Calculated properties

| Compound | Functional | Minimum Ti-Ti internuclear distance [Å] |
|---|---|---|
| [1-210] symmetric tilt grain boundary with boundary plane (30-34) in hcp Ti | r²SCAN | 2.55 |